Simulation summary

Within r2SCAN+rVV10, the reaction N-Ta(NtBu)(NEt2)2* + NH2 → N-Ta(NtBu)(NEt2)(NEtCHMe)* + NH3 (hydrogen abstraction by a radical; following N-H* + Ta(NtBu)(NEt2)3 → N-Ta(NtBu)(NEt2)2* + HNEt2; the grafted Ta is bonded to one N of the surface) on θ-TaN(0001) with 1 ML NH on the bulk-continuation N sites (A = 0.89 nm² per surface cell) is found to have a R(N-H) in the transition-state geometry, new bond of 1.56 Å, a R(C-H) in the transition-state geometry, bond broken of 1.19 Å and a lower bound on the imaginary mode frequency at the first-order saddle point of 308 1/cm.